DFT results

With HSE06 with spin-orbit coupling where it matters, over all directions, we obtain for tetragonal Ba2MgGe2O7 [P-42_1m, tetragonal] (carriers: electrons) an effective mass of electrons of 0.42 m0.
Calculations on Sr7Sn23Sb2O32 [P1] with r2SCAN, without spin-orbit coupling, over all directions yield an effective mass of electrons of 0.83 m0.